{"formula": "a-Ga-Zn-O (cation ratio Ga:Zn = 1:2)", "case": "Zn atom (bonded to 5 O; to 4 O without the defect; 3.74 Å from the defect) at interstitial H (charge -1; as H on metal; nearest metals Zn at 1.6 Å, Zn at 1.7 Å, Zn at 2.0 Å, Zn at 2.7 Å and Zn at 3.4 Å)", "xc": "LAK on r2SCAN geometries", "remark": "such values missed their lab check; a learned potential made the glass; usually not the lowest form at this charge", "quadrupole coupling C_Q of ⁶⁷Zn [MHz]": 10.4}
{"formula": "amorphous In-Zn oxide (In:Zn = 1:5)", "case": "Zn atom (bonded to 4 O; 3.28 Å from the defect) at an O vacancy (charge +2; the missing O was bonded to 4 Zn; nearest metals Zn at 2.0 Å, Zn at 2.1 Å, Zn at 2.3 Å, Zn at 2.5 Å and Zn at 3.3 Å)", "xc": "DFT (r2SCAN)", "remark": "such values missed their lab check; a learned potential made the glass; includes a lasting rearrangement of the glass; the sign means little, as η is near 1", "quadrupole coupling C_Q of ⁶⁷Zn [MHz]": 12.7, "field-gradient asymmetry η": 0.97}